Calculated properties

* monoclinic CuHg2GaTeS3 (Cm): optPBE-vdW ΔE_mix vs. I-42m CuHg2GaTe4 and I-42m CuHg2GaS4 19.73 meV/atom